Calculated properties

YAuIn5 (space group #123)
functional: PBEsol+SOC
D(E) averaged from about 0.2 eV below to about 0.2 eV above EF: 0.436 states/eV per atom

V2CuS4 (space group Imm2), at 20 GPa
functional: WC
D(E) averaged from about 0.2 eV below to about 0.2 eV above EF: 0.603 states/eV per atom

ZrAg5 (space group #65)
functional: PBEsol
D(E) averaged from about 0.2 eV below to about 0.2 eV above EF: 0.718 states/eV per atom
G_VRH: 31.17 GPa
E_VRH: 86.01 GPa
polycrystalline Poisson's ratio ν (Hill average): 0.380
vL (polycrystal): 4.023 km/s
isotropic aggregate VS: 1.772 km/s

AgRhSe2 (space group R3m)
functional: PBEsol
D(E) averaged from about 0.2 eV below to about 0.2 eV above EF: 0.301 states/eV per atom
mean magnitude of the group velocity on the Fermi surface: 1.948 10⁵ m/s
elastic stiffness c11: 124.4 GPa
elastic stiffness c12: 73.77 GPa
elastic stiffness c13: 82.31 GPa
elastic stiffness c33: 112.8 GPa